Simulation summary

crystal, symmetry, case, functional, remark, result
ordered ZnS0.5Se0.5, P3m1, "(11-20) surface, 7.7 Å thick layer", LDA, -, surface energy 0.53 J/m²
wurtzite InP, P63mc, "neutral P vacancy, 36-atom cell", TASK, doubtful, net spin moment of the cell 0.500 μB; largest spin moment on one atom 0.042 μB